Relaxed structures from a DFT study of the reaction CH3CH2OH* → CH3CHOH* + H* on Ir(111) precovered with 3.1 acac per nm²

They can include metastable forms and reference structures, such as a clean host or a free molecule. Learned potentials proposed many of the starting structures, and made any amorphous part.

A slab (C25H35Ir150O10), relaxed in rev-vdW-DF2 with the first 100 atoms held:
220
Lattice="13.643 0 0 -6.8215 11.8152 0 0 0 30" pbc="T T F"
Ir 1.364 0.788 6
Ir 4.093 0.788 6
Ir 6.821 0.788 6
Ir 9.55 0.788 6
Ir 12.279 0.788 6
Ir 0 3.151 6
Ir 2.729 3.151 6
Ir 5.457 3.151 6
Ir 8.186 3.151 6
Ir 10.914 3.151 6
Ir -1.364 5.514 6
Ir 1.364 5.514 6
Ir 4.093 5.514 6
Ir 6.822 5.514 6
Ir 9.55 5.514 6
Ir -2.729 7.877 6
Ir 0 7.877 6
Ir 2.729 7.877 6
Ir 5.457 7.877 6
Ir 8.186 7.877 6
Ir -4.093 10.24 6
Ir -1.364 10.24 6
Ir 1.364 10.24 6
Ir 4.093 10.24 6
Ir 6.822 10.24 6
Ir 0 0 8.228
Ir 2.729 0 8.228
Ir 5.457 0 8.228
Ir 8.186 0 8.228
Ir 10.914 0 8.228
Ir -1.364 2.363 8.228
Ir 1.364 2.363 8.228
Ir 4.093 2.363 8.228
Ir 6.822 2.363 8.228
Ir 9.55 2.363 8.228
Ir -2.729 4.726 8.228
Ir 0 4.726 8.228
Ir 2.729 4.726 8.228
Ir 5.457 4.726 8.228
Ir 8.186 4.726 8.228
Ir -4.093 7.089 8.228
Ir -1.364 7.089 8.228
Ir 1.364 7.089 8.228
Ir 4.093 7.089 8.228
Ir 6.821 7.089 8.228
Ir -5.457 9.452 8.228
Ir -2.729 9.452 8.228
Ir 0 9.452 8.228
Ir 2.729 9.452 8.228
Ir 5.457 9.452 8.228
Ir 0 1.575 10.456
Ir 2.729 1.575 10.456
Ir 5.457 1.575 10.456
Ir 8.186 1.575 10.456
Ir 10.914 1.575 10.456
Ir -1.364 3.938 10.456
Ir 1.364 3.938 10.456
Ir 4.093 3.938 10.456
Ir 6.822 3.938 10.456
Ir 9.55 3.938 10.456
Ir -2.729 6.301 10.456
Ir 0 6.301 10.456
Ir 2.729 6.301 10.456
Ir 5.457 6.301 10.456
Ir 8.186 6.301 10.456
Ir -4.093 8.665 10.456
Ir -1.364 8.665 10.456
Ir 1.364 8.665 10.456
Ir 4.093 8.665 10.456
Ir 6.821 8.665 10.456
Ir -5.457 11.027 10.456
Ir -2.729 11.027 10.456
Ir 0 11.027 10.456
Ir 2.729 11.027 10.456
Ir 5.457 11.027 10.456
Ir 1.364 0.788 12.684
Ir 4.093 0.788 12.684
Ir 6.821 0.788 12.684
Ir 9.55 0.788 12.684
Ir 12.279 0.788 12.684
Ir 0 3.151 12.684
Ir 2.729 3.151 12.684
Ir 5.457 3.151 12.684
Ir 8.186 3.151 12.684
Ir 10.914 3.151 12.684
Ir -1.364 5.514 12.684
Ir 1.364 5.514 12.684
Ir 4.093 5.514 12.684
Ir 6.822 5.514 12.684
Ir 9.55 5.514 12.684
Ir -2.729 7.877 12.684
Ir 0 7.877 12.684
Ir 2.729 7.877 12.684
Ir 5.457 7.877 12.684
Ir 8.186 7.877 12.684
Ir -4.093 10.24 12.684
Ir -1.364 10.24 12.684
Ir 1.364 10.24 12.684
Ir 4.093 10.24 12.684
Ir 6.822 10.24 12.684
Ir 2.73 0.008 14.895
Ir 13.638 0 14.898
Ir -1.36 2.362 14.89
Ir 1.364 2.351 14.918
Ir 4.093 2.359 14.931
Ir 6.813 2.359 14.905
Ir 9.555 2.362 14.887
Ir -2.715 4.722 14.92
Ir -0.004 4.734 14.896
Ir 2.745 4.741 14.922
Ir 5.468 4.719 14.938
Ir 8.203 4.715 14.947
Ir -1.354 7.108 14.908
Ir 1.364 7.096 14.894
Ir 6.813 7.09 14.912
Ir 9.544 7.091 14.889
Ir 2.725 9.437 14.933
Ir 5.449 9.436 14.907
Ir 8.163 9.439 14.895
Ir -2.728 9.457 14.933
Ir -0.008 9.458 14.931
Ir -1.373 11.812 14.899
Ir 1.374 11.788 14.914
Ir 4.103 11.793 14.918
Ir 4.106 7.074 14.95
Ir 8.194 1.572 17.02
Ir 1.367 3.939 17.026
Ir -5.453 11.031 17.04
Ir 2.7 1.586 17.124
Ir 10.897 1.57 17.067
Ir 4.108 3.914 17.118
Ir 6.85 3.887 17.098
Ir 9.583 3.947 17.133
Ir -1.326 4.008 17.086
Ir -2.746 6.324 17.06
Ir 2.725 6.288 17.093
Ir 8.207 6.354 17.089
Ir -1.414 8.646 17.119
Ir -4.141 8.664 17.079
Ir 1.336 8.666 17.127
Ir 4.092 8.664 17.117
Ir -2.776 11.031 17.136
Ir 0.031 11.042 17.079
Ir 2.738 11.028 17.119
Ir 5.517 11.074 17.062
Ir 5.487 1.521 17.194
Ir -0.041 1.629 17.202
Ir 0.035 6.306 17.187
Ir 5.489 6.285 17.179
Ir 6.796 8.698 17.298
O -1.006 3.645 19.039
O 5.861 10.822 19.035
O -0.112 11.483 19.046
C 5.653 0.555 19.137
C 11.27 1.695 19.116
C -0.939 2.276 19.136
O 2.238 6.195 19.06
C 0.932 6.65 19.138
O 2.695 1.439 19.231
O 9.767 3.595 19.242
O 7.026 4.02 19.209
O 4.034 4.054 19.217
C 1.008 8.217 19.171
O -1.32 8.729 19.227
C 4.424 8.956 19.164
C 5.911 9.438 19.19
O 2.891 10.852 19.229
C -2.489 11.52 19.174
C 5.57 5.917 19.305
C 6.881 5.244 19.527
H 11.285 0.71 19.595
H 4.273 8.014 19.71
H -2.291 10.597 19.738
C 3.264 0.469 19.797
C 10.276 2.571 19.762
C 4.509 5.021 19.845
H 1.891 8.469 19.781
C -0.196 8.751 19.797
C 3.578 9.991 19.826
H 5.578 6.856 19.863
H 8.12 6.912 20.121
H 6.83 2.007 20.205
H 0.285 4.908 20.22
H 7.817 9.273 20.199
C 5.88 1.474 20.325
C -0.115 1.852 20.334
H 0.874 2.325 20.289
C 0.238 5.997 20.319
H -0.002 0.76 20.354
H 5.074 2.213 20.428
H 8.848 5.293 20.357
C 7.922 5.874 20.412
H -0.822 6.284 20.381
C 6.748 9.15 20.431
H 6.589 8.146 20.838
H 9.199 1.29 21.042
C 9.805 2.208 21.142
C 2.856 0.149 21.207
H 5.931 0.864 21.248
C -0.151 9.253 21.209
H 6.483 9.879 21.218
H 0.316 10.252 21.179
H -4.586 11.051 21.184
H -0.625 2.183 21.261
C 4.09 5.193 21.275
H 0.754 6.298 21.252
C 3.585 10.082 21.33
H 3.787 6.237 21.448
H 3.252 4.524 21.507
H 7.546 5.88 21.454
H 2.268 0.963 21.648
H 9.183 3.003 21.573
H -1.164 9.344 21.622
H 4.458 10.688 21.629
H 2.678 10.582 21.693
H 10.654 1.971 21.8
H 0.465 8.6 21.844
H 3.692 9.093 21.796
H -3.084 11.743 21.825
H 4.942 4.976 21.942
